First-principles data

When Mo₂Te₃Se [P3m1, trigonal] is calculated with r²SCAN+rVV10, the crystal density is 7.44 g/cc, the energy relative to the most stable decomposition products is 21 meV/atom and the cohesive energy is 4.10 eV/atom. When AgC2S2O6F6 [P-1] is calculated with r²SCAN+rVV10, the crystal density is 3.02 g/cc, the energy relative to the most stable decomposition products is 174 meV/atom and the cohesive energy is 4.16 eV/atom. When rock-salt ScSe [Fm-3m, cubic] (spin-restricted) is calculated with r²SCAN, the crystal density is 5.06 g/cc, the cohesive energy is 5.08 eV/atom and the DOS at EF is 0.599 per eV per atom. We ran r²SCAN on ZnPt₃O₆ [Cmmm, orthorhombic] and found that its crystal density is 11.04 g/cc, its energy relative to the most stable decomposition products is -34 meV/atom and its cohesive energy is 4.38 eV/atom. We ran r²SCAN on Y₂Ti₃O₉ [Pna2₁, orthorhombic] (spin-restricted) and found that its crystal density is 4.70 g/cc and its cohesive energy is 6.95 eV/atom. We ran r²SCAN on CaGe [Cmcm, orthorhombic] and found that its crystal density is 3.80 g/cc, its energy relative to the most stable decomposition products is -48 meV/atom, its cohesive energy is 3.74 eV/atom and its DOS at EF is 0.34 per eV per atom. When NbW₃Mo₂ [Imma, orthorhombic] is calculated with r²SCAN, the crystal density is 14.37 g/cc, the energy relative to the most stable decomposition products is 9 meV/atom, the cohesive energy is 7.00 eV/atom and the DOS at EF is 0.40 per eV per atom. We ran r²SCAN on 2H-NbS2 [P63/mmc] (no spin) and found that its crystal density is 4.28 g/cc, its cohesive energy is 5.31 eV/atom and its DOS at EF is 0.937 per eV per atom. When NbS2 (hexagonal, P63/mmc) is measured, the density is 4.41 g/cm³. When NbS2 (phase not stated) is measured, the cohesive energy is 5.68 eV per atom. We ran r²SCAN+rVV10 on PrMnO₄ [P2₁/c, monoclinic] and found that its crystal density is 5.45 g/cc and its energy relative to the most stable decomposition products is -37 meV/atom. We ran HSE06 on Ba8HfTi7O24 [I4mm] and found that its crystal density is 6.34 g/cc and its energy relative to the most stable decomposition products is 6 meV/atom. When Mg₂SnSe₄ [I-4, tetragonal] is calculated with r²SCAN+rVV10, the crystal density is 4.17 g/cc, the energy relative to the most stable decomposition products is 58 meV/atom and the cohesive energy is 3.53 eV/atom. We ran r²SCAN on Ta8N10H [P4] (no spin) and found that its crystal density is 13.00 g/cc, its cohesive energy is 7.13 eV/atom and its DOS at EF is 0.255 per eV per atom.